First-principles data

At the PET-OMAD-S (machine-learned potential) level, Cu2Sb (space group P4/nmm) (+1.5% biaxial strain in the (001) plane) shows an energy relative to the unstrained structure of 2.510 meV/atom and a mean biaxial stress (tension positive) of 1.627 GPa.

According to r²SCAN, B20 CoSi (space group P213) (+2.4% biaxial strain in the (111) plane) has an energy relative to the unstrained structure of 16.65 meV/atom and a mean biaxial stress (tension positive) of 10.31 GPa.